Calculated properties

| Formula | Theory | Average Fermi velocity [10⁵ m/s] |
|---|---|---|
| D022 vanadium trialuminide | DFT-LDA | 2.148 |